Calculated properties

1. MgYSc2O (P4/mmm): LDA density of states within about 0.4 eV of the Fermi energy 0.791 states/eV per atom
2. WMo4N5 (P-6m2), neutral Mo vacancy defect (Vac(Mo)) (site 1 of 2), periodic cell with 40 atoms: r2SCAN+SOC (remark: doubtful: the cells may differ in a second way, such as a distortion that only some of them made, so their differences needn't come from the stated change) density of states within about 0.4 eV of the Fermi energy 0.439 states/eV per atom
3. Zr5RuSb3 (P63/mcm): HSE06 density of states within about 0.4 eV of the Fermi energy 0.631 states/eV per atom
4. AgCuAu2Sn2 (C2/m), Cd at the Ag position (Cd(Ag)), substitution level 1/6: r2SCAN density of states within about 0.4 eV of the Fermi energy 0.306 states/eV per atom
5. Ti5Al2C3 MAX phase: v2-sregTM density of states within about 0.4 eV of the Fermi energy 0.342 states/eV per atom
6. YScPd2 (Fm-3m), neutral Sc vacancy defect (Vac(Sc)), periodic cell with 32 atoms: PBEsol density of states within about 0.4 eV of the Fermi energy 0.626 states/eV per atom
7. Sc4Pd2AgIn (R-3m): r2SCAN+SOC density of states within about 0.4 eV of the Fermi energy 0.696 states/eV per atom
8. Y5Ir2Ga (Fmmm), Sn at the Ga position (Sn(Ga)), substitution level 1/4: BEEF-vdW density of states within about 0.4 eV of the Fermi energy 0.953 states/eV per atom